DFT results

Ba2CrNpO6 (Fm-3m) was studied in r2SCAN+U, where its density equals 7.67 g/cm³.

Within r2SCAN+U, the barium strontium cobalt oxide Ba2SrCo2O6 (R-3m) is found to have a density of 4.84 g/cm³.

the lanthanum carbide La2C (Cmce) was studied in r2SCAN+rVV10 (remark: elastically unstable), where its density equals 5.83 g/cm³.

Within r2SCAN, TiNiRhCu (F-43m) is found to have a density of 8.88 g/cm³.

bassanite (Ca2(SO4)2·H2O) (C2) was studied in r2SCAN, where its density equals 2.75 g/cm³. As measured, it has a density of 2.71 g/cm³ (bassanite, from X-ray cell).

intermetallic BaPtAuSn2 (P4/nmm) was studied in r2SCAN, where its density equals 10.1 g/cm³.

Within r2SCAN, D03 Fe3Ga (Fm-3m) is found to have a density of 8.10 g/cm³.

Within r2SCAN+U, MgFe2AsO4 (C2/c) is found to have a density of 5.08 g/cm³.

Within r2SCAN, SrRuO3 (P63mc) (remark: elastically unstable) is found to have a density of 5.74 g/cm³. Experiment gives SrRuO3 (orthorhombic, Pnma) a density of 6.484 g/cm³.

intermetallic Ca2Pt4AlSn3 (P-4m2) was studied in r2SCAN, where its density equals 9.67 g/cm³.

the barium ruthenium germanide BaRuGe2 (P21/m) was studied in r2SCAN (remark: elastically unstable), where its density equals 7.06 g/cm³.

La2Rh3GeSi4 (P-4m2) was studied in r2SCAN, where its density equals 7.13 g/cm³.

Sb2TeS2 (C2/m) was studied in r2SCAN+rVV10, where its density equals 4.79 g/cm³.

Within r2SCAN, CuMnScSe3 (P21/m) (remark: elastically unstable) is found to have a density of 5.50 g/cm³.

Within r2SCAN+U, the uranium tungsten oxide UW3O11 (Pmma) is found to have a density of 7.89 g/cm³.

Within r2SCAN, intermetallic TiMnIrSn (F-43m) is found to have a density of 10.8 g/cm³.

Within r2SCAN, Ca2Ag2F7 (C2/m) is found to have a density of 4.35 g/cm³.

BiCr(PO4)2 (P-3m1) was studied in r2SCAN+U, where its density equals 5.07 g/cm³.

intermetallic FeNiRh (I4mm) was studied in r2SCAN (remark: elastically unstable), where its density equals 9.65 g/cm³.

Within r2SCAN, the cerium zinc germanide CeZnGe (P63/mmc) is found to have a density of 6.91 g/cm³.

the strontium zirconium titanium oxide Sr5ZrTi4O15 (P4/mmm) was studied in r2SCAN, where its density equals 5.13 g/cm³.

CaAu6Al (P4/mmm) was studied in r2SCAN (remark: elastically unstable), where its density equals 12.9 g/cm³.

Within r2SCAN, intermetallic TiNbPd6 (P4/mmm) is found to have a density of 10.7 g/cm³.

intermetallic MgZn17In (R3m) was studied in r2SCAN, where its density equals 6.98 g/cm³.

intermetallic Zr3Ni2 (P4/mbm) was studied in r2SCAN (remark: elastically unstable), where its density equals 7.31 g/cm³.

the scandium iridium telluride Sc6IrTe2 (P-62m) was studied in r2SCAN, where its density equals 5.98 g/cm³.

Within r2SCAN, intermetallic BaCa14Mg (Amm2) is found to have a density of 1.75 g/cm³.

Sr2CuTaS5 (Cmc21) was studied in r2SCAN, where its density equals 4.92 g/cm³.

orthorhombic silver tantalate was studied in r2SCAN, where its density equals 9.23 g/cm³. In the lab, AgTaO3 (perovskite type) shows a density of 9.244 g/cm³ (X-ray cell volume).

dicobalt boride (Fddd) was studied in r2SCAN, where its density equals 8.28 g/cm³. As measured, Co2B (I4/mcm) has a density of 8100 kg/m³.

Within r2SCAN, the lanthanum magnesium rhodium antimonide La2MgRh3Sb4 (P-4m2) is found to have a density of 8.03 g/cm³.

Within r2SCAN, intermetallic La2Ni3ZnSn4 (P-4m2) is found to have a density of 7.92 g/cm³.